Computed values

1. YbAu$_2$ (I4/mmm, #139), (110) surface, thickness t = 7.8 Å: DFT (r2SCAN) (remark: doubtful) density of electronic states g(E) within roughly 0.2 eV on either side of the Fermi level 4.134 states/eV per atom
2. Ti$_3$Rh$_2$Pd (P4/mmm, #123), (101) surface, thickness t = 11.2 Å: hybrid DFT (HSE06) density of electronic states g(E) within roughly 0.2 eV on either side of the Fermi level 0.486 states/eV per atom
3. MgY$_4$Zn$_2$Al (R$\bar{3}$m, #166), (10$\bar{1}$0) surface, thickness t = 4.4 Å: r²SCAN+D3(BJ)-ATM density of electronic states g(E) within roughly 0.2 eV on either side of the Fermi level 1.080 states/eV per atom
4. Ir$_3$Ni$_7$ (C2/m, #12), (100) surface, thickness t = 12.6 Å: DFT (r2SCAN) density of electronic states g(E) within roughly 0.2 eV on either side of the Fermi level 1.630 states/eV per atom
5. MnCo5Ga4 (P4/mmm), (110) surface, 8.0 Å film: hybrid DFT (HSE06) density of electronic states g(E) within roughly 0.2 eV on either side of the Fermi level 0.244 states/eV per atom, DOS spin polarization near E$_F$ 11.17 %, maximum local spin moment 4.014 μB
6. YCu3P2 (C2/m), (001) surface, 6.3 Å film: DFT (r2SCAN) (remark: doubtful) density of electronic states g(E) within roughly 0.2 eV on either side of the Fermi level 0.133 states/eV per atom
7. TaSn (P213), (001) surface, 8.1 Å film: r²SCAN+SOC density of electronic states g(E) within roughly 0.2 eV on either side of the Fermi level 0.503 states/eV per atom
8. Nb$_2$BAs (P6$_3$/mmc, #194), (11$\bar{2}$0) surface, thickness t = 5.0 Å: hybrid DFT (HSE06) density of electronic states g(E) within roughly 0.2 eV on either side of the Fermi level 0.291 states/eV per atom